DFT results

1. TiN in Fm-3m, B step (close-packed, with a triangular microfacet) on the N-ended (111) surface, unreconstructed, one layer high, from the vicinal (221) surface with terraces 8.6 Å wide, lowest-energy edge termination in PBEsol at midway chemical potentials, whose least coordinated atom is N with 3 neighbours, with 0.67 fewer N atoms per period than the crystal and its terraces would have, for the N atom with 4 neighbours within 2.53 Å: DFT (PBEsol) outward displacement from the bulk position normal to the vicinal surface -0.13 Å, average relative bond-length change Δd/d_bulk -3.9 %